Simulation summary

atomic B on the ferromagnetic Ni(100) surface, 1.8 B atoms/nm², most stable site / rev-vdW-DF2 / frequency ν of the softest of the three localized B modes with the host held fixed 332 cm-1 / B vib. freq. (fixed host, 2nd highest of 3 modes) 624 cm-1 / wavenumber ν̃ of the highest of three localised boron vibrations in a static lattice 624 cm-1
additional B atom in a-Ti35Al15N50, in one cell, at the highest saddle of the easiest endless path, with nearby atoms N 1.37, Ti 2.00, Ti 2.06, Ti 2.18, Ti 2.40 Å away / r²SCAN (remark: a learned potential made the glass; no mode is imaginary here, as the unstable one also moves the host) / frequency of the lowest of three localized B vibrations with the host held fixed 215 cm-1 / intermediate of the three vibrational eigenfrequencies of the B atom in a static host 729 cm-1 / wavenumber of the highest of three localised boron modes in a rigid host 1128 cm-1
additional B atom in a-Ti60Ni40, in one cell, at the most stable site, with nearby atoms Ni 2.17, Ti 2.33, Ti 2.34, Ti 2.38, Ti 2.43, Ti 2.43, Ti 2.43, Ti 2.47, Ti 2.97 Å away / r²SCAN (remark: a most stable site has a host atom moved to another place, and a lower one may have been missed; a learned potential made the glass) / frequency of the lowest of three localized B vibrations with the host held fixed 354 cm-1 / intermediate of the three vibrational eigenfrequencies of the B atom in a static host 479 cm-1 / wavenumber of the highest of three localised boron modes in a rigid host 507 cm-1